Computed values

Compound; Space group; System; Method; Result; measured
monoclinic KCu3Te2; No. 12; -; DFT (PBE); "crystallographic density Dx 5.54 g/cm3; energy above the convex hull of competing phases 19 meV per atom; cohesive energy Ec 3.03 eV per atom"; -
Na2ScInBr6; Cmc21; -; r²SCAN+rVV10; "crystallographic density Dx 3.81 g/cm3; energy above the convex hull of competing phases 36 meV per atom; cohesive energy Ec 3.42 eV per atom"; -
tetragonal Ba2MgBiN; No. 123; -; r²SCAN+rVV10; "crystallographic density Dx 6.10 g/cm3; energy above the convex hull of competing phases 253 meV per atom; cohesive energy Ec 3.54 eV per atom; total density of states (TDOS) at EF 0.08 per eV per atom"; -
cubic Rb2LiYF6; No. 225; -; r2SCAN meta-GGA; "crystallographic density Dx 4.08 g/cm3; cohesive energy Ec 4.85 eV per atom"; -
rhombohedral Cs2Mn3Ag14; No. 166; -; r2SCAN meta-GGA; "crystallographic density Dx 8.09 g/cm3; energy above the convex hull of competing phases 136 meV per atom; cohesive energy Ec 2.56 eV per atom; total density of states (TDOS) at EF 0.35 per eV per atom"; -
cubic Li3Tl; No. 225; -; r2SCAN meta-GGA; "crystallographic density Dx 5.11 g/cm3; energy above the convex hull of competing phases -6 meV per atom; cohesive energy Ec 1.96 eV per atom; total density of states (TDOS) at EF 0.36 per eV per atom"; -
orthorhombic PdPb2Bi; No. 64; no spin; r2SCAN meta-GGA; "crystallographic density Dx 11.36 g/cm3; cohesive energy Ec 3.14 eV per atom; total density of states (TDOS) at EF 0.57 per eV per atom"; -
monoclinic CsBiO2; No. 15; -; DFT (PBE); "crystallographic density Dx 5.91 g/cm3; cohesive energy Ec 3.70 eV per atom"; -
hexagonal SrGdAu2Sb2; No. 194; -; r²SCAN+rVV10; "crystallographic density Dx 9.32 g/cm3; energy above the convex hull of competing phases -8 meV per atom; cohesive energy Ec 4.24 eV per atom; total density of states (TDOS) at EF 0.32 per eV per atom"; -
cubic K2NiF6; No. 225; -; r²SCAN+U; crystallographic density Dx 3.21 g/cm3; -
rhombohedral Sr2AsI; No. 166; -; r²SCAN+rVV10; "crystallographic density Dx 4.42 g/cm3; energy above the convex hull of competing phases -63 meV per atom; cohesive energy Ec 3.81 eV per atom"; -
Ir2TeI4; P-1; -; r²SCAN+D3; "crystallographic density Dx 7.81 g/cm3; energy above the convex hull of competing phases 29 meV per atom"; -
cubic LuWO2; No. 225; -; r2SCAN meta-GGA; "crystallographic density Dx 14.13 g/cm3; energy above the convex hull of competing phases 1845 meV per atom; cohesive energy Ec 5.50 eV per atom; total density of states (TDOS) at EF 0.35 per eV per atom"; -
monoclinic LaNiReO6; No. 11; -; r²SCAN+U; "crystallographic density Dx 6.87 g/cm3; energy above the convex hull of competing phases -13 meV per atom"; -
tetragonal Be3P2; No. 122; -; r2SCAN meta-GGA; "crystallographic density Dx 2.25 g/cm3; energy above the convex hull of competing phases -93 meV per atom; cohesive energy Ec 3.97 eV per atom"; Be3P2 (cubic, Ia-3): density 2.24 g/cm³ (298 K)
orthorhombic Li3TaO4; No. 31; -; DFT (PBE); "crystallographic density Dx 4.75 g/cm3; energy above the convex hull of competing phases 9 meV per atom"; -
trigonal La2CCl2; No. 164; -; DFT (PBE); "crystallographic density Dx 4.15 g/cm3; energy above the convex hull of competing phases 138 meV per atom; cohesive energy Ec 5.24 eV per atom"; -
trigonal TlPt2Se3; No. 164; -; vdW-DF-cx; "crystallographic density Dx 10.16 g/cm3; energy above the convex hull of competing phases -61 meV per atom"; -
hexagonal RaMn(CO3)F2; No. 176; -; r2SCAN meta-GGA; "crystallographic density Dx 5.81 g/cm3; energy above the convex hull of competing phases -16 meV per atom; cohesive energy Ec 5.46 eV per atom"; -
monoclinic Nb2Mo3O14; No. 8; -; r2SCAN meta-GGA; "crystallographic density Dx 4.33 g/cm3; energy above the convex hull of competing phases 33 meV per atom; cohesive energy Ec 6.00 eV per atom"; -
BaThZn4Si4; P4/mmm; -; r²SCAN+rVV10; "crystallographic density Dx 6.21 g/cm3; energy above the convex hull of competing phases 32 meV per atom; cohesive energy Ec 3.83 eV per atom; total density of states (TDOS) at EF 0.21 per eV per atom"; -
trigonal La4Pt2CdAs3; No. 156; -; r2SCAN meta-GGA; "crystallographic density Dx 8.07 g/cm3; energy above the convex hull of competing phases 114 meV per atom; cohesive energy Ec 5.03 eV per atom; total density of states (TDOS) at EF 0.51 per eV per atom"; -
cubic RuTeSe; No. 198; -; r2SCAN meta-GGA; "crystallographic density Dx 8.52 g/cm3; energy above the convex hull of competing phases 16 meV per atom; cohesive energy Ec 4.14 eV per atom"; -
KAgFeTe2; I-4m2; -; r2SCAN meta-GGA; "crystallographic density Dx 5.18 g/cm3; energy above the convex hull of competing phases 80 meV per atom; cohesive energy Ec 3.03 eV per atom"; -